{"compound": "Pd3InAl2", "space_group": "P4/mmm", "method": "r2SCAN", "elastic stiffness C11 [GPa]": 199, "elastic stiffness C12 [GPa]": 143, "elastic stiffness C13 [GPa]": 116, "elastic stiffness C33 [GPa]": 214, "elastic stiffness C44 [GPa]": 63.6, "elastic stiffness C66 [GPa]": 72.5}
{"compound": "KNiAu3(CN)6", "space_group": "P312", "method": "r2SCAN", "modulus of the Ni atomic spin moment with SO coupling [μ_B]": 1.68, "total spin moment M_spin with spin–orbit coupling (SOC) [μB per formula unit]": 2.00}
{"compound": "MnInAlS4", "space_group": "I-4", "method": "r2SCAN", "calculated Eg (direct) [eV]": 2.51}
{"compound": "LiSrC3O3N3", "space_group": "C2/c", "method": "r2SCAN", "bulk modulus B0 [GPa]": 65}
{"compound": "C10H12ClNO3S", "space_group": "P-1", "method": "r²SCAN+rVV10", "electric field gradient Vzz at N [×10²¹ V/m²]": -8.46, "EFG asymmetry (N)": 0.43, "magnitude of CQ(N) [MHz]": 4.18, "maximum nitrogen nuclear quadrupole resonance (NQR) frequency [MHz]": 3.59, "electric field gradient Vzz at S [×10²¹ V/m²]": 5.52, "EFG asymmetry (S)": 0.08}
{"compound": "Ti3P2", "space_group": "Pnma", "method": "r2SCAN", "electronic DOS at the Fermi energy [per eV per atom]": 0.51}
{"compound": "Zn2MnTa2O8", "space_group": "C2/c", "method": "r²SCAN+U shifted to the HSE06 gap", "direct absorption edge (α = 1 μm⁻¹) [eV]": 4.23, "calculated absorption onset energy minus bandgap [eV]": 0.02, "direct absorption edge (α = 10 μm⁻¹) [eV]": 4.55, "direct optical absorption coefficient α at λ = 589 nm [per μm]": 0.00, "ideal PCE at 0.5 μm absorber thickness (direct transitions only) [%]": 0.0}
{"compound": "CaNiCu", "space_group": "Imma", "method": "r2SCAN", "⟨V_Bader⟩(Ca) [Å3]": 13.0, "⟨V_Bader⟩(Ni) [Å3]": 17.6, "⟨V_Bader⟩(Cu) [Å3]": 17.0}
{"compound": "Cs2Rb3NaCl6", "space_group": "C2/m", "method": "r²SCAN+rVV10", "conduction-band density-of-states effective mass [m_e]": 0.43, "Nc at 300 K [cm⁻³]": 7.2e+18, "energy separation between the two lowest conduction bands [eV]": 1.49, "effective hole mass [m_e]": 11, "density of states effective mass of holes [m_e]": 17, "effective DOS Nv (T = 300 K) [cm⁻³]": 1.7e+21}
{"compound": "PbNi(SeO3)2", "space_group": "Pnma", "method": "HSE06", "calculated band gap [eV]": 4.52}
{"compound": "FeNbTe2", "space_group": "P2_1/c", "method": "r²SCAN+rVV10", "shear modulus μ [GPa]": 16.1, "Young's modulus [GPa]": 41.9, "Poisson's ratio ν": 0.31, "mass density [g/cm³]": 7.05, "B [GPa]": 31.4, "elastic anisotropy (universal index)": 26}
{"compound": "ZrNb3Zn8", "space_group": "P3m1", "method": "r2SCAN", "fractional change in magnetic moment per fractional change in volume": 1.15, "B [GPa]": 141}
{"compound": "Mg2CdZn2S5", "space_group": "I-4m2", "method": "HSE06", "calculated band gap [eV]": 3.38}
{"compound": "SrCu2Al2", "space_group": "I4/mmm", "method": "r2SCAN", "interband contribution to ε2 at 0.5 eV": 35, "interband contribution to ε2 at 0.75 eV": 20, "interband contribution to ε2 at 1 eV": 25, "interband contribution to ε2 at 1.25 eV": 28, "interband contribution to ε2 at 1.5 eV": 22, "interband contribution to ε2 at 2 eV": 13}
{"compound": "pseudowollastonite-type SrGeO3", "space_group": "C2/c", "method": "r2SCAN", "mh at 9° to the (001) plane normal [m_e]": 2.6, "b-axis hole mass mh,b [m_e]": 6.5, "hole effective mass at 9° from the a axis [m_e]": 6.8}
{"compound": "C2H7CeO8S", "space_group": "P-1", "method": "r²SCAN+rVV10", "remark": "One compound that might be among its lowest competing phases, Ce2(SO4)3·4H2O (space group P2_1/c, with 116 atoms in its primitive cell), went uncalculated, so the energy above the hull may be too low", "energy above hull (E_hull) [meV atom⁻¹]": 34}